First-principles data

NiMnFe$_3$VO$_8$ (space group P$\bar{1}$, no. 2) was studied in r2SCAN+U, where its formation energy equals -1.82 eV/atom.
Within r2SCAN, Fe$_6$ZnGa (space group R$\bar{3}$m, no. 166) is found to have a formation energy of -0.01 eV/atom.
KBaHgBi (space group F$\bar{4}$3m, no. 216) was studied in HSE06 with spin-orbit coupling, where its band gap with spin-orbit coupling in HSE06 equals 0.77 eV, its spin splitting at the valence edge in HSE06 equals 81 meV, its Rashba coefficient of the valence edge in HSE06 equals 1.58 eV Å, its share of the valence edge's spins on one axis in HSE06 equals 50 %, its overall share of the valence edge's spins on one axis in HSE06 equals 33 % and its spin splitting at the conduction edge in HSE06 equals 12 meV.
BiCuCr$_2$O$_6$ (space group Imm2, no. 44) (transition: Curie) was studied in r2SCAN linear response, Monte Carlo, where its Curie temperature by linear response equals 405 K.